Compound & Symmetry & System & Theory & Remark & Result \\
\hline
CNH surface species on NiSi(010) with Ni and Si in the outermost layer (axis lengths b < a < c) & - & - & rev-vdW-DF2 & - & Bader charge on the adsorbate (net) -1.43 e; work-function difference between the surface with and without the adsorbate, one adsorbate per 1.16 nm² -0.01 eV; highest harmonic wavenumber of the adsorbate 3226 cm^-1 \\
gaseous Mo(CO)4(N2)⁻ & - & doublet, anion of: tetracarbonyl(dinitrogen)molybdenum & ωB97X-D3(BJ) & - & shortest distance from the central molybdenum atom to a ligand carbon atom 1.927 Å; maximum Mo–C distance (central atom to ligand) 2.028 Å; distance from central Mo to ligand N 2.118 Å; min ∠C-Mo-C 88 °; largest ∠C–Mo–C 170 °; smallest ∠(C–Mo–N) 91 ° \\
hexagonal SiC & P6_3mc & interstitial Li atom at a (6,2) stacking fault (double Shockley type) on the (0001) plane, 4H, Zhdanov sequence towards the Si face, q = +1 & HSE06 on r2SCAN geometries (VASP) & not checked against measurements; uncertain by about 0.01 eV from the potential step across the fault & energy of segregation from the guest's lower-energy side of the polar fault to its preferred site within or next to the fault (negative when bound) 0.009 eV \\
monoclinic HfO2 & P2_1/c & pair made of a C-for-O substitution and a S-for-O substitution, charge +4, at a 3-fold site of O, C1 symmetry, local vibrational mode: the 2nd highest of 3, mainly a stretch of O-C & DFT-r2SCAN & its lab check passed, but had no case like this & harmonic vibrational frequency shift on substituting ¹³C for the defect's ¹²C -30.1 cm^-1; harmonic wavenumber shift Δν for ¹⁸O-for-¹⁶O substitution at one oxygen atom 1.34 Å from the defect's carbon -16.9 cm^-1 \\
third transition state in the aqueous cleavage of the In-P bond of In(OH)2(H2O)-PH2 (a cluster model of InP) by acetic acid & - & 3 further explicit waters, etchant at 1 mol/L, a path on which the metal first binds the new group; at this point: In-O breaks & ωB97M-V/SMD//B3LYP-D4 & - & WBI(In–P_leaving) 0.49; IAO net charge q(In) of the central atom 1.45 e; IAO charge on the leaving P 0.22 e \\
CuAu3 & Pm-3m & - & r2SCAN+SOC & not checked against measurements & Fermi surface area (both spin channels included) 27.7 Å⁻²; vF (Fermi-surface average) 10.7 ×10⁵ m/s; Fermi-level DOS per atom 0.294 states/(eV atom) \\
SnF4(001) surface & - & reaction Sn(hfac)3* + F* → Sn vacancy + SnF(hfac)3(g) at a top Sn atom (originally bonded to 6 F), lateral cell area of 1.65 nm² & rev-vdW-DF2//r2SCAN+rVV10 & not checked against measurements; a state may be metastable; crowded by its periodic images & E_des of the etch product 1.81 eV \\
thiophene adsorbed on β-Si3N4(0001) with 6.0 NH2 and 6.0 NH per nm² & - & intact molecule, surface coverage 0.67 nm^-2 & r2SCAN+rVV10 & - & Bader charge on the adsorbate (net, positive for electron loss) -0.01 e; adsorption-induced change in vacuum level, ΔE_vac 0.08 eV \\